| formula | case | theory | remark | log10 of the first-order rate constant in s⁻¹ for reaction of the adsorbed reactant at 25 °C | log10 of the first-order rate constant in s⁻¹ for reaction of the adsorbed reactant at 250 °C | log10 of the first-order rate constant in s⁻¹ for reaction of the adsorbed reactant at 600 °C |
|---|---|---|---|---|---|---|
| silanol-terminated alpha-cristobalite SiO₂ (101) surface, 4.9 OH nm⁻², all single silanols | etch step (*O)3SiF + HF(g) + H2O(g) → (*O)2SiF2 + *OH + H2O(g) (HF breaking the Si-O back bond, with H2O as the proton's relay; biaxially strained by +4%), A = 1.76 nm² per surface cell | transition-state theory on ωB97M-V//r²SCAN+rVV10 | r2SCAN+rVV10 missed its lab check on barriers | -5.3 | 1.9 | 5.7 |